Simulation summary

Crystal & Symmetry & Case & Functional & Ionization potential [eV] \\
\hline
AlGaP2 & R3m, No. 160 & (11-20) surface plane, film thickness 5.8 Å & PBE+D3(BJ) & 5.59 \\